Calculated properties

[mBEEF] CN2Zn in R-3m, rhombohedral, under biaxial strain of -1.6% in the (11-20) plane: E_strain = 3.536 meV atom⁻¹, average in-plane stress (tensile positive) = -4.083 GPa